| Compound | Symmetry | Case | Theory | Remark | Result |
|---|---|---|---|---|---|
| Ru | P63/mmc | ordered alloy with W on 1 of 16 Ru sites, neutral Ru15W cell of symmetry P-6m2, in tension along [0001], other stresses relaxed | DFT (r2SCAN) | - | true tensile stress (at 11.9% tensile strain) 45.4 GPa; true tensile stress (at 12.5% tensile strain) 44.2 GPa; true tensile stress (at 12.8% tensile strain) 43.7 GPa; true tensile stress (at 13.1% tensile strain) 43.2 GPa; true tensile stress (at 13.4% tensile strain) 42.7 GPa; true tensile stress (at 13.8% tensile strain) 42.3 GPa |
| CdS | P6_3mc | wurtzite-type, stretched along [2-1-10] with transverse and shear stresses relaxed to zero | DFT-PBEsol | - | true tensile stress (at 20.9% tensile strain) 6.27 GPa; true tensile stress (at 21.2% tensile strain) 6.01 GPa |
| CuPd | Pm-3m | under uniaxial tension along [100], all other stress components relaxed | DFT-PBEsol | - | true tensile stress (at 1% tensile strain) 0.51 GPa; true tensile stress (at 2.5% tensile strain) 1.04 GPa |
| W | Im-3m | ordered alloy with Pb on 1 of 16 W sites, neutral W15Pb cell of symmetry Pm-3m, in tension along [100], other stresses relaxed | DFT (r2SCAN) | - | true tensile stress (at 1% tensile strain) 3.42 GPa; true tensile stress (at 2.5% tensile strain) 8.05 GPa; true tensile stress (at 5% tensile strain) 14.4 GPa; true tensile stress (at 7.5% tensile strain) 19.0 GPa; true tensile stress (at 10% tensile strain) 21.4 GPa; true tensile stress (at 12.5% tensile strain) 22.2 GPa |
| Co | P6_3/mmc | stretched along [0001] with all other stress components relaxed to a constant 8 GPa hydrostatic pressure, stress and strain in excess of their hydrostatic values | DFT-PBEsol | - | true tensile stress (at 1% tensile strain) 4.54 GPa; true tensile stress (at 2.5% tensile strain) 10.8 GPa; true tensile stress (at 5% tensile strain) 19.8 GPa; true tensile stress (at 7.5% tensile strain) 27.4 GPa; true tensile stress (at 10% tensile strain) 33.6 GPa |
| NiSi2 | Fm-3m | cubic fluorite phase, [111] tensile loading, zero lateral and shear stresses | DFT (r2SCAN) | past the first instability in r2SCAN | true tensile stress (at 27.5% tensile strain) 26.6 GPa; true tensile stress (at 30% tensile strain) 26.9 GPa; true tensile stress (at 32.5% tensile strain) 26.1 GPa |
| TaAl3 | I4/mmm | D022 structure, in tension along [100], other stresses relaxed | DFT (r2SCAN) | - | true tensile stress (at 1% tensile strain) 2.27 GPa; true tensile stress (at 2.5% tensile strain) 5.60 GPa; true tensile stress (at 5% tensile strain) 10.9 GPa; true tensile stress (at 7.5% tensile strain) 15.6 GPa; true tensile stress (at 10% tensile strain) 19.5 GPa; true tensile stress (at 12.5% tensile strain) 22.5 GPa |
| Mo | Im-3m | ordered alloy with Ag on 1 of 16 Mo sites, neutral Mo15Ag cell of symmetry Pm-3m, in tension along [100], other stresses relaxed | RPBE | - | true tensile stress (at 12.5% tensile strain) 19.6 GPa; true tensile stress (at 15% tensile strain) 18.4 GPa |
| IrO2 | P42/mnm | rutile-type structure, in tension along [110], other stresses relaxed | DFT (r2SCAN) | - | true tensile stress (at 1% tensile strain) 4.55 GPa; true tensile stress (at 2.5% tensile strain) 10.7 GPa; true tensile stress (at 5% tensile strain) 19.7 GPa; true tensile stress (at 7.5% tensile strain) 27.0 GPa; true tensile stress (at 10% tensile strain) 32.6 GPa; true tensile stress (at 12.5% tensile strain) 36.8 GPa |
| PdSi | Pnma | MnP-type phase, cell edges b < a < c, stretched along [100] with zero transverse and shear stresses | DFT-PBEsol | - | true tensile stress (at 1% tensile strain) 1.60 GPa; true tensile stress (at 2.5% tensile strain) 3.31 GPa; true tensile stress (at 5% tensile strain) 5.50 GPa; true tensile stress (at 7.5% tensile strain) 7.46 GPa; true tensile stress (at 10% tensile strain) 8.88 GPa; true tensile stress (at 12.5% tensile strain) 10.5 GPa |
| NZr | Fm-3m | stretched along [100] with all other stress components relaxed to a constant 8 GPa hydrostatic pressure, stress and strain in excess of their hydrostatic values | RPBE | past the first instability in r2SCAN | true tensile stress (at 10% tensile strain) 30.6 GPa; true tensile stress (at 12.5% tensile strain) 31.6 GPa; true tensile stress (at 15% tensile strain) 31.2 GPa; true tensile stress (at 17.5% tensile strain) 30.3 GPa |
| ClNa | Fm-3m | under uniaxial tension along [100], all other stress components relaxed | DFT (r2SCAN) | - | true tensile stress (at 1% tensile strain) 0.50 GPa; true tensile stress (at 2.5% tensile strain) 1.18 GPa; true tensile stress (at 5% tensile strain) 2.03 GPa; true tensile stress (at 7.5% tensile strain) 2.60 GPa; true tensile stress (at 8.1% tensile strain) 2.70 GPa; true tensile stress (at 8.8% tensile strain) 2.79 GPa |
| OZn | P6_3mc | wurtzite, uniaxial strain perpendicular to the (0001) plane, in-plane lattice parameters fixed | RPBE | - | true tensile stress (at 12% tensile strain) 15.6 GPa; true tensile stress (at 15% tensile strain) 6.99 GPa |
| CSi | P6_3mc | 6H polytype, [2-1-10] uniaxial tension, all other stress components zero | DFT-PBEsol | - | true tensile stress (at 1% tensile strain) 4.51 GPa; true tensile stress (at 2.5% tensile strain) 10.8 GPa; true tensile stress (at 5% tensile strain) 20.3 GPa; true tensile stress (at 7.5% tensile strain) 28.5 GPa; true tensile stress (at 10% tensile strain) 35.4 GPa; true tensile stress (at 12.5% tensile strain) 41.1 GPa |
| CdTe | F-43m | in tension along [210], other stresses relaxed | DFT-PBEsol | - | true tensile stress (at 15% tensile strain) 4.70 GPa; true tensile stress (at 17.5% tensile strain) 5.19 GPa; true tensile stress (at 20% tensile strain) 5.45 GPa; true tensile stress (at 22.5% tensile strain) 5.56 GPa; true tensile stress (at 25% tensile strain) 5.35 GPa |
| TiN | Fm-3m | ordered alloy with Fe on 1 of 8 Ti sites, neutral Ti7FeN8 cell of symmetry Fm-3m, in tension along [100], other stresses relaxed | DFT-PBEsol | - | true tensile stress (at 1% tensile strain) 4.94 GPa; true tensile stress (at 2.5% tensile strain) 11.4 GPa; true tensile stress (at 5% tensile strain) 20.0 GPa; true tensile stress (at 7.5% tensile strain) 26.2 GPa; true tensile stress (at 10% tensile strain) 29.9 GPa; true tensile stress (at 12.5% tensile strain) 31.8 GPa |